DFT results

RbO2Cl (Cmcm), +1% biaxial strain in the (001) plane by SevenNet-0 (machine-learned potential) (remark: doubtful: it relaxed to a cell whose proportions differ from the given one's by over 8%) -> energy relative to the unstrained structure 0.364 meV/atom, average in-plane stress (tensile positive) 0.260 GPa
Mg6NiPtPd4 (No. 139), ε_[001] = +1.6%, uniaxial by PBEsol -> electronic density of states near the Fermi level (within about 0.4 eV) 0.291 states/eV per atom, energy relative to the unstrained structure 0.833 meV/atom, σ_uniaxial (tensile > 0) 1.085 GPa